{"formula": "O3-CrKS₂", "xc": "DFT-HSE06", "theoretical energy band gap [eV]": 2.50}
{"formula": "NaCH₂ON₅·2H₂O", "sg": "No. 15", "xc": "DFT-r2SCAN", "theoretical energy band gap [eV]": 3.99}
{"formula": "TaTi₇Zn₈F₄₈", "sg": "No. 148", "xc": "r2SCAN0", "theoretical energy band gap [eV]": 0.00}
{"formula": "Nb₂CdO₆", "sg": "No. 60", "xc": "DFT-HSE06", "theoretical energy band gap [eV]": 5.16}
{"formula": "Rh₄Si₅", "sg": "No. 11", "xc": "DFT-r2SCAN", "theoretical energy band gap [eV]": 0.00}
{"formula": "Mg3TeSe2", "sg": "Cmc21", "xc": "DFT-HSE06", "theoretical energy band gap [eV]": 3.44}
{"formula": "In₅LiS₈", "sg": "No. 216", "xc": "DFT-HSE06", "theoretical energy band gap [eV]": 1.62}
{"formula": "InGaAl2O6", "sg": "Cm", "xc": "DFT-HSE06", "theoretical energy band gap [eV]": 4.60}